First-principles data

the aqueous equilibrium [Cu(CN)3]²⁻ + CN⁻ ⇌ [Cu(CN)4]³⁻ (ligand, in any protonation state: cyanide) was studied in ωB97M-V/SMD//B3LYP-D4 with no outer waters (remark: this method missed its lab check; the method's mean absolute error on like measurements is 8.1 log units), where its binding constant expressed as log10 K at 25 °C equals 0.1 and its ΔG°_rxn(25 °C) equals -0.6 kJ mol⁻¹.
Ruddlesden-Popper Sr4Ti3O10 ((001) film at +0.5% biaxial strain, space group Cmc21) was studied in GGA-PBEsol (remark: not checked against measurements; its symmetry isn't settled), where its deformation energy vs. the unstressed lattice equals 9.9 meV per formula unit and its average in-plane normal stress (positive in tension) equals 1.4 GPa.
Within HSE, interstitial Cl in amorphous In-Ga oxide (In:Ga = 2:1) (at a site where it rests at charge -1 as a chloride ion, with Cl bonded to Ga at 2.51 Å, Fermi level at the conduction band minimum, against ½Cl2) (remark: a learned potential made the glass; not checked against measurements; one site in one model) is found to have an energy of formation for charge state -1 of -0.07 eV.
Within optB88-vdW//PBE0-D3(BJ), the gas-phase reaction Si(CH3)3(N(C(CH3)(NCH3))(CH3)) → HMe-amd + Si(CH2)(CH3)2 (HMe-amd: N,N'-dimethylacetamidine) (remark: the same calculation in ωB97M-V missed its lab check on main-group barriers) is found to have an Eyring activation enthalpy at 298 K (single step) of 252.5 kJ mol⁻¹.